Computed values

PET-OMat-S (machine-learned potential) gives the (0 1 0) orthorhombic TlLi2Cl3 surface (Immm) (10.2 Å thin film) a surface energy per unit area of 0.10 J m⁻². HSE06 hybrid DFT predicts that K substituting for Rb in Rb2RhF6 (P-3m1) (1 in 6) (remark: doubtful) has a theoretical width of the largest electronic gap close to EF of 2.254 eV. HSE03 gives the (0 1 0) orthorhombic SnAu3Mg2Sr3 surface (Amm2) (13.5 Å thin film) a theoretical band-gap energy of 0.00 eV. HSE06 hybrid DFT predicts that the (110) surface of Sr5AgZn4 (P4/mmm) (10.7 Å film) has a theoretical band-gap energy of 0.00 eV. sX-LDA predicts that a two-dimensional structure of triclinic Bi3Sb3S4Te5 (P1) (1L nanosheet) (remark: doubtful) has an electron affinity of 4.60 eV. MACE-MPA-0 (machine-learned potential) gives the (1 1 0) cubic CuNiMg2 surface (Fm-3m) (6.5 Å thin film) a surface energy per unit area of 1.03 J m⁻². EAM (force field) gives monoclinic Al6NiCo5 (P2/m) an atomic volume of 13.1 Å^3/atom. HSE06+D3(BJ) predicts that triclinic Ga2InTeSe2 (P1) has a theoretical width of the largest electronic gap close to EF of 1.177 eV and a theoretical highest occupied to lowest unoccupied eigenvalue gap of 1.177 eV. optB88-vdW gives cubic ordered Ca2Zn0.75Cd0.25Si (Pm-3m) (remark: doubtful: it includes the strain energy of another functional's geometry) an E_form of -0.49 eV/atom. HSE06 hybrid DFT gives trigonal IrRuSrO6 (P312) (remark: doubtful) a theoretical band-gap energy of 1.50 eV. LAK gives a neutral V_Mn center in orthorhombic MnMg2CaSe4 (Fmmm) (supercell of 32 atoms) a net spin magnetization integrated over the cell of 3 μB and a largest single-site spin moment (m_max) of 4.428 μB. DFT (PBEsol) predicts that monoclinic AlGaInScAs4 (Pm) has an atomic volume of 25.4 Å^3/atom.